1. wurtzite AlN co-doped with Mg (8.33% of cation sites) and Zr (8.33% of cation sites), (0001) film, in-plane biaxial strain 0%, a single quasi-random Al40Mg4Zr4N48 configuration: r2SCAN+rVV10 (σxx + σyy)/2 with z along the plane normal, tensile positive -0.1 GPa